{"compound": "lanthanum carbide (La3C14)", "space_group": "C2/m, monoclinic", "method": "r2SCAN", "formation energy [eV/atom]": -0.19}
{"compound": "Br4 Cs4 I1 Tl1", "space_group": "C2/m, monoclinic", "method": "PBE", "total magnetic moment per atom [Bohr magnetons per atom]": 0.00}
{"compound": "lanthanum platinum silicide (LaPt2Si)", "space_group": "Cmcm, orthorhombic", "system": "compare: mixture", "method": "PBEsol against the same mixture", "PBEsol energy relative to the mixture of competing phases [meV atom⁻¹]": -34}
{"compound": "potassium silver fluoride (K2AgF6)", "space_group": "C2/m, monoclinic", "method": "r2SCANh", "total magnetic moment per atom [Bohr magnetons per atom]": 0.00}
{"compound": "YZrMn4", "space_group": "F-43m", "method": "r2SCAN", "mass density [g/cc]": 6.12, "energy above the convex hull of competing phases [meV atom⁻¹]": 64, "cohesive energy per atom [eV/atom]": 3.85, "density of states at the Fermi energy [per eV per atom]": 0.71}
{"compound": "lithium gold carbide (LiAuC2)", "space_group": "P-6m2, hexagonal", "method": "r2SCAN", "formation energy [eV/atom]": 0.18}
{"compound": "titanium zinc boride (Ti2ZnB2)", "space_group": "P4/mbm, tetragonal", "method": "r2SCAN", "total magnetic moment per atom [Bohr magnetons per atom]": 0.00}
{"compound": "Ba1 Po1", "space_group": "F-43m, cubic", "method": "HSEsol", "total magnetic moment per atom [Bohr magnetons per atom]": 0.00}